Q: What does AMSET (r2SCAN's bands fitted to HSE06's, with spin-orbit coupling) give for Be2GeO4 [I-42d] (temperature: 300, bands: hse06, carriers: electrons, doping: 19)?
A: The thermoelectric power from AMSET for 10¹⁹ electrons/cm³ at room temperature is -171 μV K⁻¹, the n-type PF_max at room temperature calculated with AMSET is 3.7 μW/(cm K²) and the peak dimensionless figure of merit for electron carriers at room temperature with an assumed phonon thermal conductivity κ_ph is 0.10.

Task: estimate the Boltzmann equation in r2SCAN result for Y2BiSc3O9 [P63cm] (temperature: 300).
Answer: lattice thermal conductivity (κ_xx + κ_yy + κ_zz)/3 at room temperature in r2SCAN 5.67 W/m-K, worst-direction phonon thermal conductivity k_ph at room temperature (Boltzmann transport, r2SCAN) 5.21 W/m-K, max-to-min anisotropy ratio of the phonon thermal conductivity at room temperature from r²SCAN BTE calculations 1.13, mean fractional phonon linewidth ⟨Γ/ω⟩ at room temperature from r²SCAN 2.4 % and wave-like tunneling fraction of the lattice thermal conductivity at room temperature from the Boltzmann transport equation with r2SCAN 11 %

Q: What does r2SCAN+rVV10 give for 1T-TiSe2?
A: The formation energy is -1.30 eV/atom.

Task: estimate the optB86b-vdW result for Sn3O4 [C2/m].
Answer: mean atomic volume 16.6 A^3/atom

Q: What does r2SCAN+rVV10 give for BiInF6 [R-3]?
A: The magnetic moment is 0.00 μB per atom.

Q: What does r2SCAN give for RbSb3O4Cl2 [Amm2]?
A: The formation energy is -1.48 eV/atom.

Task: estimate the r2SCAN result for Lu3In3SiF22 [Fm-3m].
Answer: high-frequency dielectric constant 2.00, frequency of the lowest Γ-point optical mode -31 cm⁻¹ and top of the phonon spectrum at Γ with the LO–TO correction applied 747 cm⁻¹

Task: estimate the r2SCAN+rVV10 result for LuYTe3 [R-3].
Answer: magnetic moment 0.00 μB per atom